Calculated properties

crystal; space group; method; result
K2DyPuO6; Fm-3m; r2SCAN; "electron DOS mass m_de 20 mₑ; electron effective density of states (Nc) at room temperature 2.3e+21 cm⁻³; gap to the next-higher conduction band in the same spin channel 0.00 eV; effective mass of holes 5.1 mₑ; hole density-of-states effective mass 27 mₑ; N_v at room temperature 3.4e+21 cm⁻³"
cubic AlLaO3; Pm-3m, cubic; r2SCAN; "electron DOS mass m_de 0.91 mₑ; electron effective density of states (Nc) at room temperature 2.2e+19 cm⁻³; E_CB2 − E_CB1 0.00 eV; effective mass of holes 1.6 mₑ; hole density-of-states effective mass 7.0 mₑ; N_v at room temperature 4.7e+20 cm⁻³"
Al4SrRaO8; Imm2, orthorhombic; r2SCAN; "electron DOS mass m_de 0.39 mₑ; electron effective density of states (Nc) at room temperature 6.2e+18 cm⁻³; E_CB2 − E_CB1 2.56 eV; effective mass of holes 5.9 mₑ; hole density-of-states effective mass 11 mₑ; N_v at room temperature 8.6e+20 cm⁻³"
SrLa2F8; Cm; r2SCAN; "electron DOS mass m_de 49 mₑ; electron effective density of states (Nc) at room temperature 8.6e+21 cm⁻³; E_CB2 − E_CB1 0.00 eV; effective mass of holes 2.9 mₑ; hole density-of-states effective mass 6.8 mₑ; N_v at room temperature 4.4e+20 cm⁻³"
CaAg2Na2Cl6; C2/m, monoclinic; r2SCAN+rVV10; "electron DOS mass m_de 0.41 mₑ; electron effective density of states (Nc) at room temperature 6.5e+18 cm⁻³; E_CB2 − E_CB1 2.00 eV; effective mass of holes 5.0 mₑ; hole density-of-states effective mass 11 mₑ; N_v at room temperature 8.7e+20 cm⁻³"
ordered Rb0.5Na0.5NH2; Pnma, orthorhombic; r2SCAN+rVV10; "electron DOS mass m_de 0.45 mₑ; electron effective density of states (Nc) at room temperature 7.5e+18 cm⁻³; E_CB2 − E_CB1 0.89 eV; effective mass of holes 2.3 mₑ; hole density-of-states effective mass 3.9 mₑ; N_v at room temperature 1.9e+20 cm⁻³"
HfGa2MgO6; R3, rhombohedral; r2SCAN; "electron DOS mass m_de 0.39 mₑ; electron effective density of states (Nc) at room temperature 6e+18 cm⁻³; E_CB2 − E_CB1 1.80 eV; effective mass of holes 5.2 mₑ; hole density-of-states effective mass 12 mₑ; N_v at room temperature 1.1e+21 cm⁻³"
LuNb3P6O24; R3, rhombohedral; r2SCAN; "electron DOS mass m_de 10 mₑ; electron effective density of states (Nc) at room temperature 8.2e+20 cm⁻³; E_CB2 − E_CB1 0.00 eV; effective mass of holes 24 mₑ; hole density-of-states effective mass 19 mₑ; N_v at room temperature 2.1e+21 cm⁻³"
ordered Cs1.5Rb0.5ZnCl4; P-3m1, trigonal; r2SCAN+rVV10; "electron DOS mass m_de 0.42 mₑ; electron effective density of states (Nc) at room temperature 6.8e+18 cm⁻³; E_CB2 − E_CB1 1.23 eV; effective mass of holes 8.3 mₑ; hole density-of-states effective mass 9.7 mₑ; N_v at room temperature 7.5e+20 cm⁻³"
SnTl2Cl5F; I4mm, tetragonal; r2SCAN+rVV10; "electron DOS mass m_de 0.51 mₑ; electron effective density of states (Nc) at room temperature 9.2e+18 cm⁻³; E_CB2 − E_CB1 3.41 eV; effective mass of holes 0.84 mₑ; hole density-of-states effective mass 0.86 mₑ; N_v at room temperature 2e+19 cm⁻³"
C3H12Ga2N2Se7; P21; r2SCAN+rVV10; "electron DOS mass m_de 4.6 mₑ; electron effective density of states (Nc) at room temperature 2.5e+20 cm⁻³; E_CB2 − E_CB1 0.00 eV; effective mass of holes 3.0 mₑ; hole density-of-states effective mass 4.6 mₑ; N_v at room temperature 2.5e+20 cm⁻³"
LiSb3O8; P2_1/c, monoclinic; r2SCAN; "electron DOS mass m_de 0.35 mₑ; electron effective density of states (Nc) at room temperature 5.1e+18 cm⁻³; E_CB2 − E_CB1 1.77 eV; effective mass of holes 1.7 mₑ; hole density-of-states effective mass 1.7 mₑ; N_v at room temperature 5.4e+19 cm⁻³"
CoMg30YO32; P4/mmm, tetragonal; r2SCAN+U; "electron DOS mass m_de 0.30 mₑ; electron effective density of states (Nc) at room temperature 4e+18 cm⁻³; gap to the next-higher conduction band in the same spin channel 1.29 eV; separation between the spin-up and spin-down conduction band minima 0.02 eV; hole density-of-states effective mass 24 mₑ; N_v at room temperature 3e+21 cm⁻³"
Zr2Pt2GaSb; I-42d; r2SCAN; "electron DOS mass m_de 1.6 mₑ; electron effective density of states (Nc) at room temperature 5.2e+19 cm⁻³; E_CB2 − E_CB1 0.00 eV; effective mass of holes 1.2 mₑ; hole density-of-states effective mass 3.7 mₑ; N_v at room temperature 1.8e+20 cm⁻³"
C6H10N4O8S2Zn; P-1, triclinic; r2SCAN+rVV10; "electron DOS mass m_de 9.9 mₑ; electron effective density of states (Nc) at room temperature 7.8e+20 cm⁻³; E_CB2 − E_CB1 0.12 eV; effective mass of holes 19 mₑ; hole density-of-states effective mass 17 mₑ; N_v at room temperature 1.8e+21 cm⁻³"
NbCu3Te2S2; Cmm2, orthorhombic; r2SCAN; "electron DOS mass m_de 1.3 mₑ; electron effective density of states (Nc) at room temperature 3.6e+19 cm⁻³; E_CB2 − E_CB1 0.40 eV; effective mass of holes 0.57 mₑ; hole density-of-states effective mass 0.60 mₑ; N_v at room temperature 1.2e+19 cm⁻³"